First-principles data

[transition-state theory on PBEsol with r²SCAN+rVV10's prefactor] a single Cu adatom at an A step (with a square microfacet), with Ta in every second site of its edge, of Cu(111) (remark: the same calculation in r2SCAN+rVV10 missed its lab check on barriers; the added element's arrangement is assumed; the prefactor is assumed, and may be tenfold off): per-path rate constant for interlayer exchange down the step at 25 °C = 9.2e+10 s⁻¹
[transition-state theory on RPBE with r²SCAN+rVV10's prefactor] single Mo adatom at a close-packed step on the Ir(100) surface (remark: the same calculation in r2SCAN+rVV10 missed its lab check on barriers; the prefactor is assumed, and may be tenfold off): per-path rate constant for interlayer exchange down the step at 25 °C = 3e-05 s⁻¹, per-path rate constant for interlayer exchange down the step at 100 °C = 0.083 s⁻¹, per-path rate constant for interlayer exchange down the step at 250 °C = 680 s⁻¹, per-path rate constant for interlayer exchange down the step at 400 °C = 100000 s⁻¹
[transition-state theory on RPBE with PBEsol's prefactor] a single Rh adatom at an A step (with a square microfacet), with Ti in every second site of its edge, of Rh(111) (remark: the same calculation in r2SCAN+rVV10 missed its lab check on barriers; the added element's arrangement is assumed; the prefactor is assumed, and may be tenfold off; only a scale, as the barrier is under 3 kT): per-path rate constant for interlayer exchange down the step at 250 °C = 1.3e+11 s⁻¹, per-path rate constant for interlayer exchange down the step at 400 °C = 2.4e+11 s⁻¹